Computed values

the dissociation of SiH3CH3* into SiH2CH3* and H* on the Si-terminated CoSi2(111) surface precovered with 16.1 Si atoms/nm² (surface cell area 1.12 nm²) was studied in harmonic transition-state theory on rev-vdW-DF2 (remark: this method missed its lab check on clean surfaces' barriers), where its log10 of the forward rate constant in s⁻¹ (200 °C) equals 6.0, its log10 of the forward rate constant in s⁻¹ (300 °C) equals 7.0, its log10 of the forward rate constant in s⁻¹ (400 °C) equals 7.7, its log10 of the backward rate constant in s⁻¹ (300 °C, per site at unit coverages) equals 0.1 and its log10 of the reaction probability per collision from the gas (300 °C) equals -5.6.
the decomposition HCOOH* → HCO* + OH* at 1.9 (Cp) nm⁻² precoverage on Rh(111) (surface cell area 1.57 nm²) was studied in harmonic transition-state theory on RPBE//rev-vdW-DF2 (remark: an adsorbed state may be short-lived), where its log10 of the forward rate constant in s⁻¹ (200 °C) equals 3.8, its log10 of the forward rate constant in s⁻¹ (300 °C) equals 5.3 and its log10 of the forward rate constant in s⁻¹ (400 °C) equals 6.3.
the bond scission of adsorbed CH3CHCHCH2 that gives CH2CHCHCH2* and H* on iridium (100) was studied in harmonic transition-state theory on optB88-vdW//rev-vdW-DF2 (remark: the same calculation in rev-vdW-DF2 missed its lab check on barriers), where its log10 of the forward rate constant in s⁻¹ (200 °C) equals 8.6, its log10 of the forward rate constant in s⁻¹ (300 °C) equals 9.3, its log10 of the forward rate constant in s⁻¹ (400 °C) equals 9.7 and its log10 of the backward rate constant in s⁻¹ (300 °C, per site at unit coverages) equals 3.9.
the reaction Ru(dmpd)2* → Ru(dmpd)* + dmpd* on Ru(0001) precovered with 3.8 NH per nm² (1.59 nm² cell, dmpd: 2,4-dimethylpentadienyl) was studied in harmonic transition-state theory on r2SCAN+rVV10//rev-vdW-DF2 (remark: the same calculation in rev-vdW-DF2 missed its lab check on clean surfaces' barriers; the path may rise further; only an estimate, as no saddle converged; may be too fast, as any rise to the separated fragments isn't counted), where its log10 of the forward rate constant in s⁻¹ (200 °C) equals 8.8, its log10 of the forward rate constant in s⁻¹ (300 °C) equals 9.3 and its log10 of the forward rate constant in s⁻¹ (400 °C) equals 9.7.
Mo(CH2CHCHCH2)3(ads) → Mo(CH2CHCHCH2)2(CH2CHCHCH)(ads) + H(ads) on Mo(110) at a H precoverage of 11.4 nm⁻² (surface cell area 1.75 nm²) was studied in harmonic transition-state theory on r2SCAN+rVV10//rev-vdW-DF2 (remark: the same calculation in rev-vdW-DF2 missed its lab check on clean surfaces' barriers; the barrier may be far too high, as the path may not begin at the reactant's lowest pose; may be too fast, as any rise to the separated fragments isn't counted), where its log10 of the forward rate constant in s⁻¹ (200 °C) equals 1.8, its log10 of the forward rate constant in s⁻¹ (300 °C) equals 3.8, its log10 of the forward rate constant in s⁻¹ (400 °C) equals 5.2 and its log10 of the reaction probability per collision from the gas (300 °C, if the layer doesn't block it) equals 0.0.